First-principles data

Task: estimate the hybrid DFT (HSE06) result for orthorhombic Ti3GeC(110) surface [Cmcm] (t_film = 12.1 Å).
Answer: calculated E_gap 0.00 eV

Task: estimate the DFT (LDA) result for Pd substituting for Ag in Ag2O3 [Fdd2] (1 in 12) (remark: doubtful: it includes the strain energy of another functional's geometry).
Answer: ΔE_sub -0.49 eV

Task: estimate the DFT (r2SCAN) result for Ca2MoAgO6 [C2/m].
Answer: formation energy per atom -2.26 eV/atom

Q: What does DFT (r2SCAN) give for a (10-10) film of Ba2LaAg6 (about 7 Å thick ({11-20} on the underlying hexagonal axes))?
A: The vacuum work function is 2.81 eV.